DFT results

| Crystal | System | Method | Remark | Result |
|---|---|---|---|---|
| t-ZrO<sub>2</sub> (space group P42/nmc) with 12.5% Nb on the cation sublattice and 3.12% compensating cation vacancies per cation site | zero stress, one Zr<sub>27</sub>Nb<sub>4</sub>O<sub>64</sub> special quasirandom structure (SQS) | HSE06 | not checked against measurements; the tetragonal cell is distorted, and is tetragonal only on average | average high-frequency dielectric constant ε<sub>∞</sub> 4.78 |
| Al(OAc)<sub>2</sub>(g) dissociating to Al(OAc)(g) and OAc(g) | - | B2GP-PLYP-D3(BJ)//ωB97X-D3(BJ) | not checked against measurements | 0 K bond dissociation energy 3.87 eV |
| gas-phase reaction LaCp2Cl → LaCp2 + Cl | - | a collision-limit estimate on ωB97M-V//PBE0-D3(BJ) | not checked against measurements | log10(k∞,max/s⁻¹) at 200 °C -43.9; log10(k∞,max/s⁻¹) at 300 °C -33.5; log10(k∞,max/s⁻¹) at 400 °C -26.2 |
| planar-constrained hexagonal h-AlN with 8.33% of the cations replaced by Zn and 8.33% by Si | on a wurtzite-phase (0001) template at +3% epitaxial strain, single quasirandom Al<sub>40</sub>Zn<sub>4</sub>Si<sub>4</sub>N<sub>48</sub> supercell | r2SCAN+rVV10 | - | ECN of N 4.0; mean bond distance of N to its bonded neighbours 1.884 Å |